r2SCAN+rVV10 run on LaYNi₂Te₅ (P4mm) finished: heat of formation = -0.8 eV/atom
r2SCAN+rVV10 run on Zn₂AlO₂(AsO₄) (P2/c) finished: heat of formation = -2.0 eV/atom
r2SCAN+U run on NaSr₂LaFe₂Os₂O₁₂ (P4/mmm) finished: heat of formation = -2.2 eV/atom
r2SCAN run on TaReB (Pmma) finished: heat of formation = -0.6 eV/atom
r2SCAN+rVV10 run on VPt₂Sb₃ (Imm2) finished: heat of formation = -0.5 eV/atom
r2SCAN run on Cd₃IrO₆ (P2/c) finished: heat of formation = -1.0 eV/atom
r2SCAN+rVV10 run on CuInBr4 (P-3) finished: heat of formation = -0.8 eV/atom
r2SCAN run on MgGa₂GeO₆ (Imma) finished: heat of formation = -2.2 eV/atom
r2SCAN run on Cr₂GaGe (P2₁/m) finished: heat of formation = 0.1 eV/atom
r2SCAN run on BaZnTi₂N₄ (P3₁21) finished: heat of formation = -1.1 eV/atom
r2SCAN run on Zn₃GeO₅ (C2/m) finished: heat of formation = -1.6 eV/atom
r2SCAN+rVV10 run on ZnAl₂TaS₆ (Cm) finished: heat of formation = -1.2 eV/atom